First-principles data

Calculations on Ba1 O3 Sr3 (R3m, no. 160) with WC (remark: doubtful: it includes the strain energy of another functional's geometry) yield an energy of mixing from Ba4O3 and Sr4O3 in the P-43m structure of 6.516 meV/atom.

Calculations on Cu2 Ga2 S3 Se1 (R3m, no. 160) with DFT (LDA) yield a density of states within about 0.2 eV of the Fermi level of 0.610 states/eV per atom.

With DFT-PBEsol, we obtain for Bi1 F6 K2 Rb1 (R3, no. 146) ((11-20)-plane biaxial strain: +1%) a static dielectric constant of 6.4.

Calculations on Au1 In1 Ni1 Sn1 (P3m1, no. 156) with PET-OMat-S (machine-learned potential) yield a volume of 20.2 Å³/atom.

Calculations on GaCl (Cmcm) (+1.6% uniaxial strain along [001]) with DFT (LDA) (remark: doubtful: it relaxed to a cell whose proportions differ from the given one's by over 8%) yield a lowest optical phonon at the zone centre (negative if imaginary) of 52.14 cm⁻¹.

Calculations on Mg1 Pb3 Se1 Te3 (R3m, no. 160) with DFT (r2SCAN) yield a formation energy of -0.56 eV/atom.

Calculations on B1 P1 Si2 (I-42d, no. 122) (uniaxial strain ∥ [100]: +2.4%, transverse dimensions constant) with hybrid DFT (HSE06) yield a theoretical band gap of 0.95 eV.

With DFT (LDA), we obtain for Mo1 N4 V3 (P-6m2, no. 187) a density of states within about 0.2 eV of the Fermi level of 0.332 states/eV per atom.